Computed values

ordered Sn0.0625Ge0.125Si0.8125 [Cm, monoclinic], neutral Si vacancy (site 6 of 9), 32-atom cell
functional: PBEsol
remark: doubtful: the cell, or its vacuum, may be too small for this result
mean outward shift of the defect site's first shell of neighbours: 0.208 Å
largest shift of a host atom: 0.894 Å